When rhombohedral SnP2S6 (R3) is calculated with vdW-DF-cx, the theoretical ΔE (lowest direct gap − fundamental gap, free-standing 1L) is 0.00 eV, the ionisation energy of a free-standing layer is 6.28 eV, the vacuum level difference across the freestanding monolayer is 0.00 eV, the theoretical bulk-to-monolayer band-gap widening is 0.19 eV and the areal magnetization of an isolated monolayer is 0 μB per nm².